DFT results

Measurements on TlCl (Pm-3m) find a smallest direct gap of 3.42 eV. According to DD-r²SCANH with spin-orbit coupling, TlCl in Pm-3m (on the r2SCAN+rVV10 structure) has a computed minimum vertical gap between the valence and conduction bands of 3.22 eV. At the optB88-vdW level, MnNi in No. 123 shows an enthalpy of formation of -0.17 eV per atom. Measurements on CaSnO3 (Pnma) find a = 3.93 Å (perovskite, cubic or pseudocubic cell, on the paper's own axes). According to SCAN, CaSnO3 in No. 62 has an a-axis length of 5.675 Å, a unit cell dimension b of 7.887 Å and a cell parameter along the c axis of 5.502 Å. When CdIn2Te4 (I-4) is measured, a = 6.205, c = 12.41 Å (defect chalcopyrite, 298 K). At the DFT (PBE) level, defect chalcopyrite CdIn2Te4 in No. 82 shows an a-axis length of 6.407 Å and a cell parameter along the c axis of 12.701 Å.